DD-PBE0 on HSE06 geometries gives O on N's site next to P on Si's site in β-Si3N4 (space group P63/m) (charge +1, spin 1/2, on the N site with 3 Si at a mean 1.73 Å, about Cs symmetry, nucleus: P with 3 N at 1.65 to 1.66 Å, part of the defect and with the most spin) (remark: this charge is never the stable one; the isotropic part lacks core polarization) a ³¹P isotropic hyperfine interaction a_iso of 2041 MHz and an axial hyperfine parameter b of phosphorus-31 (with A∥ = a + 2b) of 178 MHz.
DD-PBE0 on HSE06 geometries predicts that a P_i center in zincblende gallium monophosphide (space group F-43m) (charge 0, spin 1/2, about Cs symmetry, nucleus: P with 4 Ga at 2.32 to 2.36 Å, 3.79 Å from the atom with the most spin, mean of 2 alike) (remark: the isotropic part lacks core polarization) has a ³¹P isotropic hyperfine interaction a_iso of 46.6 MHz and an axial hyperfine parameter b of phosphorus-31 (with A∥ = a + 2b) of 5.79 MHz.
DD-PBE0 on HSE06 geometries predicts that the C_O–P_Si center in quartz (silicon(IV) oxide) (space group P3221) (charge 0, spin 1/2, about C1 symmetry, nucleus: P with 3 O at 1.57 to 1.58 Å and 1 C at 1.64 Å, part of the defect, 1.64 Å from the atom with the most spin) (remark: the isotropic part lacks core polarization) has a ³¹P isotropic hyperfine interaction a_iso of -121 MHz and an axial hyperfine parameter b of phosphorus-31 (with A∥ = a + 2b) of 14.2 MHz.
DD-PBE0 on HSE06 geometries gives the V_In–V_P center in zincblende indium monophosphide (charge -1, spin 1/2, about C3v symmetry, nucleus: P with 4 In at 2.56 Å, 6.32 Å from the atom with the most spin, mean of 6 alike) (remark: this charge is never the stable one; the isotropic part lacks core polarization) a ³¹P isotropic hyperfine interaction a_iso of 11.4 MHz and an axial hyperfine parameter b of phosphorus-31 (with A∥ = a + 2b) of 2.18 MHz.